First-principles data

Crystal  Space group  Theory  Remark  HSE06-calculated average altermagnetic (AM) splitting of opposite-spin bands [eV]
LaCuO3  R-3c, rhombohedral  a study of an altermagnet's splitting in HSE06 (with r2SCAN+U's k-mesh correction)  from a coarse k-mesh  0.031